Simulation summary

MgZnIn (P-6m2) / r2SCAN / density of states within about 0.2 eV of the Fermi level 0.330 states/eV per atom / mean Fermi velocity 12.52 10⁵ m/s
YGe (100) surface (Pnma), t_film = 11.8 Å / r²SCAN+rVV10 / density of states within about 0.2 eV of the Fermi level 0.637 states/eV per atom
Ta5Nb4Ru (P4/mmm) / PET-MAD-S 1.6 (machine-learned potential) / lowest optical phonon at the zone centre (negative if imaginary) 37.74 cm⁻¹
CdZn2Se3 (10-10) surface (P31m), t_film = 6.1 Å / PBEsol / electron affinity 3.82 eV
La2RhCo3As4 (C222), Si atom occupying an As lattice site (site 1 of 3), substituted fraction x = 1/12 / PBEsol+DMFT / largest lasting moment of a d shell in the paramagnet 0.696 μB / largest instantaneous moment of a d shell 1.546 μB
BaIrO5 (001) surface (P-1), t_film = 13.2 Å / HSE12s (remark: doubtful) / calculated smallest direct gap 0.411 eV
La3Pd5Si (C2/m), Pt atom occupying a Pd lattice site (12-fold site), substituted fraction x = 1/20 / MACE-MPA-0 (machine-learned potential) / substitution energy -0.47 eV
ordered Ba0.5Sr0.5 (110) surface (I41/amd), t_film = 10.1 Å / PBEsol / calculated band gap 0.00 eV
Fe4Co3Pd (I4/mmm), (100) surface, 7.7 Å film / PBEsol / density of states within about 0.2 eV of the Fermi level 1.014 states/eV per atom / spin polarisation near the Fermi level -66.21 %
InAlBP3 (Cm) / HSE06 / calculated band gap 1.30 eV
Ge2SnF8 (C2/m), two-dimensional structure, layer count 1 / LDA / electron affinity 3.93 eV
VAu3 (I4/mmm), Ag substituting for Au (site 1 of 2), 1 in 24 / r2SCAN / density of states within about 0.4 eV of the Fermi level 0.671 states/eV per atom / net spin moment of the cell 0.032 μB / largest spin moment on one atom 2.571 μB
RhPd3Ge4 (Pm), neutral Rh vacancy, 32-atom cell, from the pure elements / r2SCAN / defect formation energy 1.94 eV
SrOs2O6 (P-31m), (10-11) surface, 6.8 Å film / HSE06 / electron affinity 3.90 eV
In4Al3PAs6 (R3m), Sn atom occupying an In lattice site (site 1 of 4), substituted fraction x = 1/12 / r2SCAN / calculated widest gap near the Fermi level 0.628 eV / calculated gap between filled and empty levels 0.000 eV
Mo3VS6Se2 (Cm) / LDA / density of states within about 0.4 eV of the Fermi level 0.353 states/eV per atom